Relaxed structures from a DFT study of Ge on Si's site next to interstitial Cu in SiO2 (P3221)

They can include metastable forms, forms that only their symmetry keeps from distorting, and reference structures, such as a clean host or a free molecule. Many lattices were held, and may come from another functional. Learned potentials proposed many of the starting structures, and made any amorphous part.

A supercell with the defect (1 Cu, 1 Ge, 96 O and 47 Si atoms, net moment 1 μB), relaxed in HSE06:
145
Lattice="-12.2981 4.2602 0 -2.4596 -12.7805 0 7.3788 4.2602 10.8321" pbc="T T T"
Si -6.046 -10.458 0.001
Si -8.523 -6.281 0.033
Si -1.219 -2.052 0.014
O -2.191 -6.025 0.612
O -11.878 -5.945 0.601
O -4.659 -1.756 0.644
O -7.11 2.556 0.638
O -4.609 -10.178 0.671
O -7.064 -6.03 0.666
O -9.589 -1.831 0.656
O -12.076 2.539 0.752
Cu 0.375 0.242 0.927
O -12.055 -2.575 1.142
O -7.107 -2.518 1.124
O -9.57 1.792 1.061
O -4.636 1.842 1.129
O -9.492 -6.792 1.217
O -4.624 -6.768 1.176
O -2.221 -2.515 1.168
O -2.19 -10.777 1.716
Si -1.211 -6.562 1.777
Si -10.976 -6.507 1.795
Si -6.075 -6.54 1.832
Si -8.548 -2.288 1.798
Si -3.681 -2.271 1.815
Si -10.956 1.951 1.828
Si -6.094 2.04 1.782
Si -3.764 -10.591 1.983
O -11.552 -7.887 2.424
O -4.176 -3.662 2.442
O -11.458 0.549 2.398
O -6.598 0.64 2.401
O -6.604 -7.917 2.477
O -1.784 -7.902 2.451
O -9.036 -3.661 2.475
O -1.893 0.753 2.457
O -1.089 -5.415 2.917
O -8.444 -1.144 2.933
O -10.894 -5.439 3.007
O -6.001 -5.439 3.01
O -3.594 -1.164 2.983
O 1.416 -1.173 2.972
O -6.033 3.126 2.971
O -3.868 -9.468 3.133
Si -7.546 -8.532 3.633
Si -9.974 -4.28 3.63
Si -5.095 -4.265 3.627
Si -0.135 -4.298 3.56
Si -7.499 -0.009 3.575
Si -2.7 0.006 3.631
Si -9.947 4.252 3.627
Si -2.696 -8.475 3.651
O -1.014 -3.082 4.135
O -6.043 -3.115 4.225
O -8.454 1.11 4.233
O -8.477 -7.391 4.282
O -3.495 -7.259 4.314
O -10.922 -3.139 4.256
O 1.402 1.069 4.337
O -3.654 1.063 4.367
O -1.735 -9.194 4.728
O 0.771 -4.904 4.743
O -6.543 -0.612 4.726
O -1.625 -0.596 4.67
O -8.977 3.613 4.737
O -9.034 -4.875 4.797
O -4.155 -4.809 4.819
O -4.178 3.6 4.799
Si -1.088 -1.973 5.307
Si -8.538 -6.265 5.434
Si 1.294 -6.275 5.407
Si -6.07 -2.002 5.396
Si -8.504 2.224 5.399
Si 1.285 2.252 5.426
Si -3.604 -6.169 5.478
Si -3.651 2.238 5.472
O 0.36 -1.731 5.966
O -7.052 2.443 6.048
O -7.081 -6.05 6.077
O -2.151 -5.923 6.12
O -9.563 -1.759 6.065
O -4.612 -1.827 6.052
O -2.176 2.471 6.069
O 2.732 2.543 6.08
O -2.088 -2.485 6.443
O -7.111 -2.475 6.524
O 0.287 -6.765 6.565
O -4.607 -6.747 6.601
O 2.773 -2.505 6.555
O 0.289 1.775 6.599
O -7.097 6.044 6.592
O -4.608 1.771 6.679
Si -3.529 -2.336 7.139
Si -6.065 -6.517 7.236
Si -1.148 -6.5 7.239
Si -8.539 -2.245 7.213
Si 1.309 -2.237 7.171
Si -1.169 2.003 7.24
Si 3.745 2.034 7.228
Si -6.092 1.981 7.258
O -3.863 -3.832 7.671
O -1.678 -7.897 7.841
O 0.739 -3.6 7.811
O -9.031 -3.636 7.874
O -6.612 0.614 7.913
O -1.656 0.624 7.902
O 3.244 0.649 7.876
O -4.12 4.895 7.911
O -3.424 -1.244 8.321
O 1.368 -1.116 8.328
O -5.965 -5.358 8.353
O -1.036 -5.427 8.434
O 3.808 -5.395 8.374
O -6.055 3.148 8.373
O -1.113 3.15 8.376
O 3.832 3.149 8.398
Si -4.929 -4.209 8.833
Si 2.326 -8.503 9.029
Si -0.126 -4.235 9.015
Si -2.59 -0.067 9.024
Si 2.29 0.012 9.011
Si -5.057 4.217 9.031
Si -0.16 4.283 9.004
O -5.676 -2.82 9.103
Si -7.569 -0.004 9.065
O 3.764 -3.094 9.632
O 1.354 1.162 9.638
O -1.068 5.462 9.621
O 1.436 -7.358 9.715
O -1.074 -3.13 9.693
O -3.572 1.04 9.666
O -5.968 5.351 9.73
O -4.151 -4.809 10.133
O 0.859 -4.827 10.144
O -1.661 -0.646 10.21
O 3.191 -0.614 10.194
O -4.139 3.547 10.167
O 5.723 3.607 10.181
O 0.755 3.656 10.178
O -6.711 -0.583 10.283
Ge -6.058 -2.151 10.741
Si 3.722 -2.005 10.818
Si -3.652 2.157 10.824
Si 1.271 2.266 10.808
Si -1.158 6.59 10.767
